Q: What does r²SCAN+rVV10 give for the etch step (*Si)2(*SiH)SiI + HI(g) → (*Si)(*SiH)SiI2 + *SiH (HI breaking the Si-Si back bond) on Si(100)-(2×1), with one H on each dimer atom (1.18 nm² cell)?
A: The r(Si–I) (newly formed bond, product) is 2.71 angstrom and the r(Si–H) (newly formed bond, product) is 1.60 angstrom.